[ωB97X-D3(BJ)] the gas-phase protolysis PtH2(MeCp)(CH3) + H2 → PtH3(MeCp) + CH4: Pt–C interatomic distance for the bond that reacts in the first reactant = 2.06 Å, Mayer's bond order for the reacting platinum-carbon bond in the first-listed reactant = 0.91, q_Hirshfeld(Pt) in the first reactant = 0.34 e, H-H bond length (reacting bond, second reactant) = 0.76 Å, Mayer bond order (MBO) of the second reactant's reacting H–H bond = 1.00
[ωB97X-D3(BJ)] the transition state of the gas-phase protolysis Pt(CH3)3Cp + PH3 → Pt(CH3)2(PH2)Cp + CH4, singlet path: length of the breaking Pt–C bond = 2.20 Å, Mayer bond order (MBO) of the Pt–C bond being broken = 0.62, length of the breaking H–P bond = 1.81 Å, Mayer bond order (MBO) of the H–P bond being broken = 0.40, forming Pt–P bond length = 2.51 Å, Mayer's bond order for the nascent platinum-phosphorus bond = 0.56
[ωB97X-D3(BJ)] gas-phase protolysis Pt(MeCp)(CH3)3 + PH3 → Pt(MeCp)(CH3)2(PH2) + CH4: Pt–C interatomic distance for the bond that reacts in the first reactant = 2.05 Å, Mayer's bond order for the reacting platinum-carbon bond in the first-listed reactant = 0.95, q_Hirshfeld(Pt) in the first reactant = 0.49 e, bond distance d(H–P) (reactant 2, reacting bond) = 1.42 Å, Mayer's bond order for the reacting hydrogen-phosphorus bond in the second-listed reactant = 0.98
[ωB97X-D3(BJ)] transition state of the gas-phase ligand exchange Pt(CH3)2(cod) + SiH(CH3)3 → PtH(CH3)(cod) + Si(CH3)4, singlet path, step 2 of 2; cod: 1,5-cyclooctadiene: scissile Pt–C bond distance = 2.29 Å, platinum-carbon bond order from Mayer analysis for the bond that the reaction breaks = 0.30, scissile Si–H bond distance = 3.63 Å, silicon-hydrogen bond order from Mayer analysis for the bond that the reaction breaks = 0.00, d(Pt–H) for the bond formed by the reaction = 1.57 Å, MBO of the Pt–H bond that forms in the reaction = 0.87
[ωB97X-D3(BJ)] an intermediate of the gas-phase ligand exchange Pt(CH3)2(cod) + GeH4 → PtH(CH3)(cod) + GeH3CH3, singlet, whose only reacting bonds are the old Pt-C and the new Pt-H; cod: 1,5-cyclooctadiene: scissile Pt–C bond distance = 2.08 Å, platinum-carbon bond order from Mayer analysis for the bond that the reaction breaks = 0.93, scissile Ge–H bond distance = 2.58 Å, germanium-hydrogen bond order from Mayer analysis for the bond that the reaction breaks = 0.08, d(Pt–H) for the bond formed by the reaction = 1.56 Å, MBO of the Pt–H bond that forms in the reaction = 0.81
[ωB97X-D3(BJ)] gas-phase protolysis Pt(CH3)2(NH2)Cp + NH3 → Pt(CH3)(NH2)2Cp + CH4: Pt–C interatomic distance for the bond that reacts in the first reactant = 2.05 Å, Mayer's bond order for the reacting platinum-carbon bond in the first-listed reactant = 0.93, q_Hirshfeld(Pt) in the first reactant = 0.52 e, bond distance d(H–N) (reactant 2, reacting bond) = 1.01 Å, Mayer's bond order for the reacting hydrogen-nitrogen bond in the second-listed reactant = 1.00